- TiTaRu2 [P4/mmm], +3% shear strain between [100] and [001]: PBEsol density of states within about 0.2 eV of the Fermi energy 0.774 states/eV per atom, Fermi velocity averaged over the Fermi surface 3.268 10⁵ m/s, energy relative to the unstrained structure 3.933 meV atom⁻¹, shear stress component 2.852 GPa
- monoclinic Mo7 Ti1 [C2/m, No. 12], uniaxial strain ∥ [001]: -3%: rev-vdW-DF2 density of states within about 0.2 eV of the Fermi energy 0.526 states/eV per atom
- orthorhombic Ir1 Pd1 Si2 [Pmc21, No. 26]: r²SCAN density of states within about 0.2 eV of the Fermi energy 0.200 states/eV per atom
- 1T-PtSe2, +2.4% (0001) biaxial strain: PBE+D3(BJ) density of states within about 0.2 eV of the Fermi energy 0.253 states/eV per atom, energy relative to the unstrained structure 13.02 meV atom⁻¹, average of the two in-plane principal stresses (tension taken as positive) 4.434 GPa
- cubic O6 Re1 Sr2 W1 [Fm-3m, No. 225]: SCAN density of states within about 0.2 eV of the Fermi energy 0.319 states/eV per atom
- monoclinic H1 Mo1 Ti1 [Cm, No. 8], uniaxial strain ∥ [001]: -1%: PBEsol density of states within about 0.2 eV of the Fermi energy 0.727 states/eV per atom, Fermi velocity averaged over the Fermi surface 3.552 10⁵ m/s, energy relative to the unstrained structure 0.615 meV atom⁻¹, tension-positive uniaxial stress -1.699 GPa
- Sb1 Te4 V1, two-dimensional structure: RPBE density of states within about 0.2 eV of the Fermi energy 0.491 states/eV per atom, spin polarisation near the Fermi level 28.30 %, largest atomic spin magnetic moment 1.343 μB
- Pt3 S1 Se2 Te3, two-dimensional structure: LDA (remark: doubtful) density of states within about 0.2 eV of the Fermi energy 0.260 states/eV per atom
- VMoCo2Si2 [P-4m2]: LAK (remark: doubtful) density of states within about 0.2 eV of the Fermi energy 0.951 states/eV per atom
- NbWS2Se2 [P3m1]: PBE density of states within about 0.2 eV of the Fermi energy 0.464 states/eV per atom
- hexagonal Hg1 Se1 [P63/mmc, No. 194]: PBE density of states within about 0.2 eV of the Fermi energy 0.317 states/eV per atom, Fermi velocity averaged over the Fermi surface 5.091 10⁵ m/s
- orthorhombic Nb1 O4 W1 [Cmmm, No. 65], -0.8% (001) biaxial strain: AM05 (remark: doubtful: the average over energy may be far from the value at the Fermi level itself, and can even change the other way) density of states within about 0.2 eV of the Fermi energy 0.477 states/eV per atom
- cubic In3 Lu1 [Pm-3m, No. 221], -2.4% (001) biaxial strain: PBEsol density of states within about 0.2 eV of the Fermi energy 0.424 states/eV per atom, energy relative to the unstrained structure 11.06 meV atom⁻¹, average of the two in-plane principal stresses (tension taken as positive) -3.224 GPa
- Sc3CoBC3 [Cm], +1.5% uniaxial strain along [100]: PBE density of states within about 0.2 eV of the Fermi energy 0.421 states/eV per atom, energy relative to the unstrained structure 1.868 meV atom⁻¹, tension-positive uniaxial stress 3.739 GPa
- tetragonal Cd1 O4 Sr1 V1 [I4mm, No. 107]: r²SCAN density of states within about 0.2 eV of the Fermi energy 0.272 states/eV per atom, spin polarisation near the Fermi level 98.83 %, largest atomic spin magnetic moment 0.796 μB
- monoclinic Co1 Ni1 Ru2 [P2/m, No. 10], lattice fixed to that of Fe2CoNi: PBE density of states within about 0.2 eV of the Fermi energy 1.099 states/eV per atom, Fermi velocity averaged over the Fermi surface 3.915 10⁵ m/s, spin polarisation near the Fermi level -7.17 %, largest atomic spin magnetic moment 0.779 μB
- hexagonal Bi1 S4 V1 [P-6m2, No. 187]: PBE+D3(BJ) density of states within about 0.2 eV of the Fermi energy 0.679 states/eV per atom, spin polarisation near the Fermi level -18.57 %, largest atomic spin magnetic moment 0.802 μB
- tetragonal Co3 Cu3 Pt2 [P4mm, No. 99], -3% (001) biaxial strain: r²SCAN density of states within about 0.2 eV of the Fermi energy 0.627 states/eV per atom, spin polarisation near the Fermi level -58.45 %, largest atomic spin magnetic moment 2.044 μB
- tetragonal Ba1 Nb2 O6 Sr1 [P4/mmm, No. 123], lattice fixed to that of BaSrPb2O6: PBE density of states within about 0.2 eV of the Fermi energy 0.298 states/eV per atom
- B2 AlIr: PBEsol (remark: doubtful) density of states within about 0.2 eV of the Fermi energy 0.268 states/eV per atom
- LaTi2SbO6 [Cm]: LDA density of states within about 0.2 eV of the Fermi energy 0.132 states/eV per atom
- tetragonal C1 N1 V2 [P4/mmm, No. 123]: TPSS density of states within about 0.2 eV of the Fermi energy 0.658 states/eV per atom, Fermi velocity averaged over the Fermi surface 4.529 10⁵ m/s
- GaB3P4 [Imm2], at 3 GPa: GFN1-xTB (tight binding) density of states within about 0.2 eV of the Fermi energy 0.120 states/eV per atom
- cubic Nb1 O6 Sr2 Ti1 [Fm-3m, No. 225]: RPBE+U density of states within about 0.2 eV of the Fermi energy 0.210 states/eV per atom